Simulation summary

Q: What does a mean-field microkinetic model on rev-vdW-DF2 (worse than guessing on published processes) give for thermal Ru ALD on Ru(10-15) (Ru(acac)3 + HCOOH) (doses: 10 Pa for 2 s then 100 Pa for 10 s, with 5 s purges, acac: acetylacetonate) (remark: this model missed its lab check; every site acts as a step edge in the model; the precursor already loosens a ligand as it lands; the model has no sink for the precursor's carbon, so any that stays limits growth; no growth of Ru; that may be false, as this functional puts deposition too far uphill; not yet steady)?
A: The net Ru gain per ALD cycle at a substrate temperature of 200 °C is 0.034 atoms/nm².